Calculated properties

Q: What does r2SCAN+rVV10 give for Al<sub>3</sub>PAs<sub>2</sub> in No. 119?
A: The G<sub>H</sub> is 46.79 GPa, the polycrystalline Young's modulus (Hill) is 118.1 GPa, the second-order elastic constant C<sub>11</sub> is 154.5 GPa, the second-order elastic constant C<sub>12</sub> is 32.47 GPa and the second-order elastic constant C<sub>13</sub> is 61.62 GPa.

Task: estimate the PET-MAD-S 1.6 (machine-learned potential) result for SnCSi in No. 156.
Answer: G<sub>H</sub> 65.04 GPa, polycrystalline Young's modulus (Hill) 162.4 GPa, second-order elastic constant C<sub>11</sub> 205.2 GPa, second-order elastic constant C<sub>12</sub> 58.02 GPa, second-order elastic constant C<sub>13</sub> 50.44 GPa and second-order elastic constant C<sub>33</sub> 243.6 GPa